Crystal; Case; Method; Co-H distance (min.) [Å]; H–Co–H interatomic angle [°]
gaseous CoH2⁺; triplet, rearranged, cation of: cobalt dihydride; ωB97X-D3(BJ); 1.813; 25